{"compound": "Al(CH3)2Cl(ads) on RuAl(100) (Al-term., 11.2 CO/nm² preadsorbed)", "system": "cell cross-section 1.07 nm^2", "method": "rev-vdW-DF2", "remark": "a rough estimate, and no saddle", "adlayer penetration energy, referenced to the gas-phase molecule [eV]": 2.74}
{"compound": "TaI5(ads) on TaSi2(10-12) (Si-term., 3.9 N(CH3)2/nm² preadsorbed)", "system": "cell cross-section 1.53 nm^2", "method": "optB88-vdW//rev-vdW-DF2", "remark": "a rough estimate, and no saddle", "adlayer penetration energy, referenced to the gas-phase molecule [eV]": 1.30}